Simulation summary

* SiO2 on (001)-oriented Si, Si atom (bonded to 4 O at 1.60 to 1.62 Å; 5.6 Å into the amorphous SiO2 from the interface) (the higher in binding energy of 2 such) in a stack: PBEsol ΔSCF on HSE06 geometries (remark: atoms' shifts narrowly missed their lab check; one small model of the interface; the frozen core made Si's shifts 12% too large in test molecules; includes this model's interface dipole) Si 2p XPS peak shift towards higher binding energy from the average position inside the elemental silicon 3.83 eV, initial-state shift ΔEB of the Si 2p level relative to its mean in the interior of the silicon 1.44 eV, final-state part of the Si 2p CLS (vs. Si interior mean) 2.39 eV